DFT results

Calculations on MoO2Cl2 adsorbed on a full inhibitor layer of butylphosphonic acid (bound by BuPO3H2 + OH* → PC4H10O3* + H2O; 0.7 per nm²) on methylated amorphous SiO2 with 2.8 Si-CH3/nm² and 1.4 OH/nm² (model of SiOCH) (supercell area of 1.45 nm²) with ωB97M-V//r2SCAN+rVV10 (remark: not checked against measurements; one patch of a glass that a learned potential made; the slab may have a lower form) yield a molecular adsorption energy (negative if bound) of -0.92 eV.